Within r2SCAN meta-GGA, Al substituting for Ni at the Σ9 (221)[1-10] symmetric tilt grain boundary in CsCl-type NiAl (most favourable site, one antisite defect per 0.74 nm²) is found to have a nearest-neighbour Al-Ni distance of the antisite atom of 2.32 Å, a distance from the Al antisite atom to the nearest other Al atom of 2.56 Å and a Voronoi polyhedron volume, Al antisite of 12.1 Å^3.